First-principles data

With HSE06@PBE, we obtain for a two-dimensional (2D) nanosheet of MoO$_{3}$-II [P2$_{1}$/m] (number of layers: 2) an electron affinity (EA) of 6.30 eV. In the lab, MoO3 (Pnma) shows an electron affinity of 6.4 eV.

Calculations on Au2RbK(110) surface [Fm-3m] (8.7 Å thin film) with PBE yield an electron affinity (EA) of 2.90 eV.

With HSE06@PBE, we obtain for the monoclinic Al$_{3}$Ga$_{2}$P$_{2}$As$_{3}$ (010) surface [Cm] (film 5.9 angstroms in thickness) an electron affinity (EA) of 4.80 eV.

With PBEsol+D3(BJ), we obtain for the (001) surface of GeSiO4 [P21] (14.3 Å film) an electron affinity (EA) of 5.36 eV.